Simulation summary

Task: estimate the HSE result for Na4C4P3N [Amm2].
Answer: ΔH_f 0.44 eV per atom

Q: What does HSE give for H8Mn3P2O12 [P2_1/c] (remark: not the ground state)?
A: The ΔH_f is -1.71 eV per atom.